DFT results

With optB88-vdW//rev-vdW-DF2, we obtain for the elementary step CH2C(O)CHC(CH)O* + O* → CH2C(O)CHC(C)O* + OH* on Ru(0001) (remark: the same calculation in rev-vdW-DF2 missed its lab check) an activation barrier from reactants adsorbed at infinite separation of 1.56 eV.